At the DFT-r2SCAN level, Sc$_{2}$Mg$_{2}$Ag$_{2}$AuTl [P$\bar{4}$m2] shows an avg. Bader charge (Sc) of 1.55 e, an avg. Bader charge (Mg) of 1.56 e, an avg. Bader charge (Ag) of -1.25 e, an avg. Bader charge (Au) of -2.13 e and an avg. Bader charge (Tl) of -1.57 e.

At the DFT-r2SCAN level, Pb$_{2}$TcF$_{8}$ [C2/m] shows a mean combined spin moment of each Tc atom and the polarization it induces of 3 μB.